| Compound | Symmetry | Case | Method | Remark | Highest-frequency Γ mode without LO–TO splitting [cm⁻¹] |
|---|---|---|---|---|---|
| rhombohedral molybdenum vanadium sulfide (MoV$_2$S$_6$) | R$\bar{3}$ | uniaxial strain ε = +2.4% along [11$\bar{2}$0] | rVV10 | without LO-TO splitting | 405 |
| monoclinic SiN$_3$Cl | P2$_1$/m | - | r²SCAN | without LO-TO splitting | 2200 |
| tetragonal VSb$_2$ (vanadium diantimonide) | I4/mcm | -3% (110) biaxial strain | GGA-PBEsol | without LO-TO splitting | 283 |
| tetragonal niobium palladium germanide (NbPdGe) | I4/mmm | - | MACE-MPA-0 (machine-learned potential) | without LO-TO splitting | 235 |
| Ta2VMo2 | R-3m | - | r²SCAN | without LO-TO splitting | 231 |
| C38-type manganese aluminum germanide | - | uniaxial strain ε = +2% along [001] | r²SCAN | without LO-TO splitting | 323 |
| trigonal MoWSi$_2$C$_4$ | P3m1 | - | SevenNet-0 (machine-learned potential) | without LO-TO splitting | 823 |
| monoclinic ordered Rb$_{0.5}$K$_{0.5}$O | C2/c | uniaxial strain ε = +2.25% along [001] | r²SCAN | without LO-TO splitting | 834 |
| MgZn3STe3 | R3m | - | GGA-PBEsol | without LO-TO splitting | 329 |
| trigonal Hf$_2$SSe$_2$Te | P3m1 | ε = +1.5% along [11$\bar{2}$0], all other strain components zero | rVV10 | without LO-TO splitting | 276 |
| 1T-vanadium diselenide | - | uniaxial strain ε = -2% along [0001] | r2SCAN+D3(BJ) | without LO-TO splitting | 314 |
| rhombohedral Al$_4$InP$_4$As | R3m | uniaxial strain ε = -2% along [1$\bar{1}$00] | r²SCAN | without LO-TO splitting | 474 |